Computed values

| Crystal | Space group | Functional | Result |
|---|---|---|---|
| Fe2RhSi | No. 99 | r2SCAN + spin-orbit coupling | magneto-crystalline anisotropy energy density K_MCA 0.27 MJ/m³; magnetocrystalline energy 0.041 meV per magnetic atom; μ₀H_K 0.55 T; magnetic hardness parameter κ 0.47; theoretical (BH)_max 304 kJ/m³ |
| CuMn2NPd | No. 123 | r2SCAN + spin-orbit coupling | magneto-crystalline anisotropy energy density K_MCA 0.099 MJ/m³; magnetocrystalline energy 0.019 meV per magnetic atom |
| FeCo7 | Cmmm | r2SCAN + spin-orbit coupling | magneto-crystalline anisotropy energy density K_MCA 0.15 MJ/m³; magnetocrystalline energy 0.010 meV per magnetic atom; μ₀H_K 0.18 T; magnetic hardness parameter κ 0.21; theoretical (BH)_max 273 kJ/m³ |
| Hf2MnRu | No. 225 | r2SCAN + spin-orbit coupling | magneto-crystalline anisotropy energy density K_MCA 1.33 MJ/m³; magnetocrystalline energy 1.1 meV per magnetic atom |
| Co8GeSc3 | No. 160 | r2SCAN + spin-orbit coupling | magneto-crystalline anisotropy energy density K_MCA 0.16 MJ/m³; magnetocrystalline energy 0.020 meV per magnetic atom; μ₀H_K 0.49 T; magnetic hardness parameter κ 0.56; theoretical (BH)_max 126 kJ/m³ |
| Ni2Pt2V | No. 12 | r2SCAN + spin-orbit coupling | magneto-crystalline anisotropy energy density K_MCA 0.45 MJ/m³; magnetocrystalline energy 0.060 meV per magnetic atom |
| Eu(SH)Br | P63mc | r2SCAN + spin-orbit coupling | magneto-crystalline anisotropy energy density K_MCA 0.15 MJ/m³; magnetocrystalline energy 0.095 meV per magnetic atom |
| As2BaCu2MnO2Sr | No. 107 | r2SCAN + spin-orbit coupling | magneto-crystalline anisotropy energy density K_MCA 0.089 MJ/m³; magnetocrystalline energy 0.086 meV per magnetic atom; μ₀H_K 0.75 T; magnetic hardness parameter κ 1.12; theoretical (BH)_max 18 kJ/m³ |
| Ag2Au8Mn | No. 12 | r2SCAN + spin-orbit coupling | magneto-crystalline anisotropy energy density K_MCA 0.0030 MJ/m³; magnetocrystalline energy 0.0036 meV per magnetic atom |
| Co5Fe2 | No. 2 | r2SCAN + spin-orbit coupling | magneto-crystalline anisotropy energy density K_MCA 0.24 MJ/m³; magnetocrystalline energy 0.017 meV per magnetic atom; μ₀H_K 0.27 T; magnetic hardness parameter κ 0.24; theoretical (BH)_max 423 kJ/m³ |
| CdCo2Sc3 | No. 123 | r2SCAN + spin-orbit coupling | magneto-crystalline anisotropy energy density K_MCA -0.067 MJ/m³; magnetocrystalline energy -0.022 meV per magnetic atom |
| CoNi5Rh2 | No. 55 | r2SCAN + spin-orbit coupling | magneto-crystalline anisotropy energy density K_MCA 0.079 MJ/m³; magnetocrystalline energy 0.0076 meV per magnetic atom; μ₀H_K 0.19 T; magnetic hardness parameter κ 0.31; theoretical (BH)_max 128 kJ/m³ |
| TlCrSnCl6 | P312 | r2SCAN + spin-orbit coupling | magneto-crystalline anisotropy energy density K_MCA 0.0029 MJ/m³; magnetocrystalline energy 0.0047 meV per magnetic atom |
| AgMnS4Ta | No. 74 | r2SCAN + spin-orbit coupling | magneto-crystalline anisotropy energy density K_MCA 0.12 MJ/m³; magnetocrystalline energy 0.11 meV per magnetic atom |
| C26H32Cl2MnN4O2 | No. 2 | r2SCAN + spin-orbit coupling | magneto-crystalline anisotropy energy density K_MCA 0.0073 MJ/m³; magnetocrystalline energy 0.027 meV per magnetic atom |
| Sc2FeAl | P4/mmm | r2SCAN + spin-orbit coupling | magneto-crystalline anisotropy energy density K_MCA -0.23 MJ/m³; magnetocrystalline energy -0.10 meV per magnetic atom |
| HfZr2Fe9 | R-3m | r2SCAN + spin-orbit coupling | magneto-crystalline anisotropy energy density K_MCA -0.65 MJ/m³ |
| MnPd15Sn4 | P4/mmm | r2SCAN + spin-orbit coupling | magneto-crystalline anisotropy energy density K_MCA -0.014 MJ/m³; magnetocrystalline energy -0.028 meV per magnetic atom |
| Au3NiPd4 | No. 139 | r2SCAN + spin-orbit coupling | magneto-crystalline anisotropy energy density K_MCA 0.018 MJ/m³; magnetocrystalline energy 0.014 meV per magnetic atom; spin magnetization μ₀M 0.16 T |
| Ag2Cr2PS6 | C2/m | r2SCAN + spin-orbit coupling | magneto-crystalline anisotropy energy density K_MCA 0.017 MJ/m³ |
| NbV4Mn5 | P4/mmm | r2SCAN + spin-orbit coupling | magneto-crystalline anisotropy energy density K_MCA 0.40 MJ/m³; magnetocrystalline energy 0.038 meV per magnetic atom |
| CrIrNi | No. 44 | r2SCAN + spin-orbit coupling | magneto-crystalline anisotropy energy density K_MCA 5.00 MJ/m³; magnetocrystalline energy 1.2 meV per magnetic atom |
| Fe4ScSn6 | No. 121 | r2SCAN + spin-orbit coupling | magneto-crystalline anisotropy energy density K_MCA -0.84 MJ/m³; magnetocrystalline energy -0.29 meV per magnetic atom |
| Fe3Nb2V | No. 194 | r2SCAN + spin-orbit coupling | magneto-crystalline anisotropy energy density K_MCA -0.037 MJ/m³; magnetocrystalline energy -0.0064 meV per magnetic atom |